DFT results

At the PBEsol on r2SCAN geometries level, slip by 1/2[1-10] on the (110) plane in CoSi2 (#225) (glide plane in the 1.88 Å interlayer gap) (remark: not checked against measurements) shows a γ_us (normal and lateral relaxation) of 1183 mJ/m². At the HSE06 on r2SCAN geometries level, slip by 1/2[1-10] on the (111) plane in AlSb (#216) (slip between the closely spaced atomic planes (glide set)) (remark: not checked against measurements) shows a γ_us (normal and lateral relaxation) of 1143 mJ/m². According to LDA on r2SCAN geometries, slip by 1/3[1-100] on the (0001) plane in Zr (#194) (2% biaxial compressive strain in the plane) (remark: not checked against measurements) has a γ_usf with in-plane atomic positions held fixed and relaxation along the plane normal of 180 mJ/m² and a γ-surface energy at the full slip vector, atoms relaxed only perpendicular to the slip plane of 171 mJ/m². According to r²SCAN, slip by 1/3[1-100] on the (0001) plane in BeO (#186) (glide set, biaxially compressed by 2% parallel to the slip plane) (remark: not checked against measurements) has a γ_usf with in-plane atomic positions held fixed and relaxation along the plane normal of 2008 mJ/m², a normalised shear displacement at the peak of the γ-line, out-of-plane relaxation only of 0.5, a maximum restoring stress, relaxation along the plane normal only of 41.84 GPa and a γ-surface energy at the full slip vector, atoms relaxed only perpendicular to the slip plane of 54.6 mJ/m².